compound; symmetry; system; theory; result
tetragonal Nb1 O6 Pb2 Sn1; P4/mmm; -; r2SCAN+rVV10; density of electronic states g(E) within roughly 0.2 eV on either side of the Fermi level 0.361 states/eV per atom
trigonal ZnSiN2 (zinc silicon nitride); P3m1; [0001] axis strained uniaxially by +0.5%; GGA-PBEsol; avg. transverse strain εT -0.099 %
InGa4AlP6; R3; -2% biaxial strain in the (0001) plane; r2SCAN+D3(BJ); atomic volume 20.2 Å³/atom
CdHgO2; P4/mmm; -; GGA-PBE; "lattice parameter a 3.433 Å; lattice parameter c 4.841 Å; density ρ 10.04 g/cm^3; mean distance to the closest neighbouring atom 2.420 Å"